(111)-oriented spinel Zr2CuS4 surface, top layer a half-occupied layer of Zr, then Cu
functional: r²SCAN
tensile surface stress averaged over directions: -0.6 N/m

Bi5Ti2O12 (C2/m), (11-1) surface, ending in Bi over 3 O
functional: r²SCAN
tensile surface stress averaged over directions: 0.2 N/m

Ti8O15 (P-1), (1-20) surface, ending in half a plane of O over O, O, half a plane of O and 2 O
functional: r2SCAN+U
tensile surface stress averaged over directions: 0.5 N/m

EuZnSi (P63/mmc), (10-12) surface, ending in ZnSi over 2 Eu
functional: r²SCAN
tensile surface stress averaged over directions: 0.3 N/m

(011)-oriented Rh5LaSi2 surface (Immm), top layer a half-occupied layer of La, then Rh
functional: r²SCAN
tensile surface stress averaged over directions: 2.1 N/m

(10-10)-oriented Pd2YBaAs2 surface (P-3m1), top layer PdAs, then BaY
functional: r²SCAN
tensile surface stress averaged over directions: 0.5 N/m

K6Si2OS6 (P21/c), (010) surface, ending in K over S and K
functional: r2SCAN+rVV10
tensile surface stress averaged over directions: 0.2 N/m

(201)-oriented Sb2Se3 surface (C2/m), top layer Se, then Se and Sb
functional: r2SCAN+rVV10
tensile surface stress averaged over directions: 0.1 N/m